Simulation summary

We ran r2SCAN-D4/SMD//B3LYP-D4 with no outer waters on the aqueous equilibrium [Hg(SO4)(H2O)5] + SO4²⁻ ⇌ [Hg(SO4)2(H2O)4]²⁻ + H2O (ligand, in any protonation state: sulfate) (remark: the same calculation in ωB97M-V/SMD missed its lab check; the method's mean absolute error on like measurements is 10.1 log units) and found that its log10 of the stability constant at 25 °C is 8.9.
We ran r2SCAN-D4/SMD//B3LYP-D4 with no outer waters on the aqueous equilibrium [Au(HSO4)(OH)(H2O)2]⁺ + SO4²⁻ ⇌ [Au(SO4)2(H2O)2]⁻ + H2O (ligand, in any protonation state: sulfate) (remark: the same calculation in ωB97M-V/SMD missed its lab check; the method's mean absolute error on like measurements is 10.1 log units) and found that its log10 of the stability constant at 25 °C is 21.6.
When the aqueous equilibrium [Sn(NO3)(H2O)3]⁺ + NO3⁻ ⇌ [Sn(NO3)2(H2O)2] + H2O (ligand, in any protonation state: nitrate) is calculated with PBE0-D3(BJ)/SMD//B3LYP-D4 with no outer waters (remark: the same calculation in ωB97M-V/SMD missed its lab check; the method's mean absolute error on like measurements is 10.0 log units), the log10 of the stability constant at 25 °C is 1.2.
When the aqueous equilibrium [Cu(H2O)4]⁺ + C7H3NO4²⁻ ⇌ [Cu(C7H3NO4)(H2O)]⁻ + 3 H2O (ligand, in any protonation state: dipicolinate) is calculated with r2SCAN-D4/SMD//B3LYP-D4 with no outer waters (remark: the same calculation in ωB97M-V/SMD missed its lab check; the method's mean absolute error on like measurements is 10.1 log units), the log10 of the stability constant at 25 °C is 16.1.
We ran ωB97M-V/SMD//B3LYP-D4 with no outer waters on the ligand-exchange equilibrium [Hg(NH2OH)(H2O)5]²⁺ + NH2OH ⇌ [Hg(NH2OH)2(H2O)3]²⁺ + 2 H2O in water (ligand, in any protonation state: hydroxylamine) (remark: this method missed its lab check; the method's mean absolute error on like measurements is 9.3 log units) and found that its log10 of the stability constant at 25 °C is 7.5 and its Δ_rG° at 25 °C is -42.8 kJ/mol.
When the reaction of [Mn(C2H4NO2)(H2O)4]⁺ with C2H4NO2⁻ in water yielding dissolved [Mn(C2H4NO2)2(H2O)2] plus 2 H2O (ligand, in any protonation state: glycinate) is calculated with r2SCAN-D4/SMD//B3LYP-D4 with 12 explicit outer waters (remark: the same calculation in ωB97M-V/SMD missed its lab check; the method's mean absolute error on like measurements is 2.9 log units), the log10 of the stability constant at 25 °C is 1.3.
We ran ωB97M-V/C-PCM//B3LYP-D4 with no outer waters on the aqueous equilibrium [Cr(SO4)(H2O)5]⁺ + SO4²⁻ ⇌ [Cr(SO4)2(H2O)4]⁻ + H2O (ligand, in any protonation state: sulfate) (remark: the same calculation in ωB97M-V/SMD missed its lab check) and found that its log10 of the stability constant at 25 °C is 23.1.
When the aqueous equilibrium [CuI(H2O)3] + I⁻ ⇌ [CuI2(H2O)]⁻ + 2 H2O is calculated with LC-ωPBE-D3(BJ)/SMD//B3LYP-D4 with no outer waters (remark: the same calculation in ωB97M-V/SMD missed its lab check; the method's mean absolute error on like measurements is 10.4 log units), the log10 of the stability constant at 25 °C is 9.5.
We ran LC-ωPBE-D3(BJ)/SMD//B3LYP-D4 with no outer waters on the reaction of [Co(H2O)6]²⁺ with C7H4O3²⁻ in water to give [Co(C7H4O3)(H2O)4] and 2 H2O (ligand, in any protonation state: salicylate) (remark: the same calculation in ωB97M-V/SMD missed its lab check; the method's mean absolute error on like measurements is 10.4 log units) and found that its log10 of the stability constant at 25 °C is 19.6.
We ran PBE0-D3(BJ)/SMD//B3LYP-D4 with no outer waters on [Ce(H2O)8]^3+ + C4H4O5^2- = [Ce(C4H4O5)(H2O)6]^+ + 2 H2O (aqueous) (ligand, in any protonation state: L-malate) (remark: the same calculation in ωB97M-V/SMD missed its lab check; the method's mean absolute error on like measurements is 10.0 log units) and found that its log10 of the stability constant at 25 °C is 13.2.
We ran ωB97M-V/C-PCM//B3LYP-D4 with no outer waters on the complexation reaction [Ag(C3H4N2)(OH)] + C3H3N2⁻ → [Ag(C3H3N2)2]⁻ + H2O in water (ligand, in any protonation state: pyrazole) (remark: the same calculation in ωB97M-V/SMD missed its lab check) and found that its log10 of the stability constant at 25 °C is 12.2.
We ran ωB97M-V/C-PCM//B3LYP-D4 with no outer waters on the aqueous equilibrium [Rh(H2O)6]³⁺ + C2H8N2 ⇌ [Rh(C2H8N2)(H2O)4]³⁺ + 2 H2O (ligand, in any protonation state: ethylenediamine) (remark: the same calculation in ωB97M-V/SMD missed its lab check) and found that its log10 of the stability constant at 25 °C is 38.5.
We ran PBE0-D3(BJ)/SMD//B3LYP-D4 with no outer waters on the reaction of [Pb(C2H4NO2)(H2O)3]⁺ with C2H4NO2⁻ in water yielding dissolved [Pb(C2H4NO2)2] plus 3 H2O (ligand, in any protonation state: glycinate) (remark: the same calculation in ωB97M-V/SMD missed its lab check; the method's mean absolute error on like measurements is 10.0 log units) and found that its log10 of the stability constant at 25 °C is 10.9.
When [Mo(H2O)6]^3+ + C2H6O7P2^2- = [Mo(C2H6O7P2)(H2O)4]^+ + 2 H2O (aqueous) (ligand, in any protonation state: 1-hydroxyethane-1,1-diphosphonate) is calculated with r2SCAN-D4/SMD//B3LYP-D4 with 12 explicit outer waters (remark: the same calculation in ωB97M-V/SMD missed its lab check; the method's mean absolute error on like measurements is 2.9 log units), the log10 of the stability constant at 25 °C is 9.2.
We ran ωB97M-V/SMD//B3LYP-D4 with 12 explicit outer waters on the aqueous equilibrium [Bi(NO3)(H2O)7]²⁺ + NO3⁻ ⇌ [Bi(NO3)2(H2O)4]⁺ + 3 H2O (ligand, in any protonation state: nitrate) (remark: this method missed its lab check; the method's mean absolute error on like measurements is 2.5 log units; a species often fell apart among outer waters; a structure keeps a stray imaginary mode) and found that its log10 of the stability constant at 25 °C is 2.5 and its Δ_rG° at 25 °C is -14.3 kJ/mol.
We ran LC-ωPBE-D3(BJ)/SMD//B3LYP-D4 with no outer waters on the aqueous equilibrium [Ce(C3H2O4)2(H2O)4]⁻ + C3H2O4²⁻ ⇌ [Ce(C3H2O4)3(H2O)2]³⁻ + 2 H2O (ligand, in any protonation state: malonate) (remark: the same calculation in ωB97M-V/SMD missed its lab check; the method's mean absolute error on like measurements is 10.4 log units) and found that its log10 of the stability constant at 25 °C is 6.3.